DFT results

KNa2POS3 (Cm) by r²SCAN+D3(BJ)-ATM (remark: doubtful) -> electron effective mass m* 1.57 m_0
Al3PAsSb (C222) by r²SCAN+rVV10 -> electron effective mass m* 0.31 m_0
LaFrO2 (P63/mmc) by r²SCAN+D3(BJ)-ATM -> electron effective mass m* 0.48 m_0
ZnCaBaSb2 (Cmc21) by AK13 -> electron effective mass m* 0.35 m_0
CdHgZn2S4 (R3m) by rev-vdW-DF2 -> electron effective mass m* 0.09 m_0
Ac2Lu2TeS5 (Amm2) by r²SCAN -> electron effective mass m* 0.46 m_0
SnZn4Te5 (Imm2) by r²SCAN -> electron effective mass m* 0.71 m_0
MgCd2ZnS4 (Pm) by LDA -> electron effective mass m* 0.16 m_0
NbTl2KSe4 (I-42m) by vdW-DF-cx (remark: doubtful) -> electron effective mass m* 0.97 m_0
VCsOBr2Cl2 (C2) by r²SCAN (remark: doubtful) -> electron effective mass m* 4.76 m_0
Pb3Sn2Se6 (C2) by r²SCAN (remark: doubtful: the gap is so narrow that the bands may be inverted) -> electron effective mass m* 0.41 m_0
Cs2RbAuC4N4 (Cc) by r²SCAN -> electron effective mass m* 1.98 m_0
InAlSi2S6 (Cm) by rVV10 -> electron effective mass m* 0.49 m_0
Ga5PSb4 (Cm) by r²SCAN -> electron effective mass m* 0.04 m_0
Cs2PtF4Cl2 (I4/mmm) by r²SCAN+SOC -> electron effective mass m* 0.93 m_0
MgBa2SeO6 (Fm-3m) by PBEsol+SOC -> electron effective mass m* 0.29 m_0